[RPBE] RuHfPb2O6 [C2/m]: D(E) averaged from about 0.2 eV below to about 0.2 eV above E_F = 0.295 states/eV per atom, spin polarization near the Fermi level = -97.38 %, largest atomic spin magnetic moment = 1.369 Bohr magnetons
[r²SCAN] Ni2CoRu [Cc], ε_[100] = +1.2%, uniaxial: D(E) averaged from about 0.2 eV below to about 0.2 eV above E_F = 1.060 states/eV per atom, spin polarization near the Fermi level = -41.09 %, largest atomic spin magnetic moment = 1.984 Bohr magnetons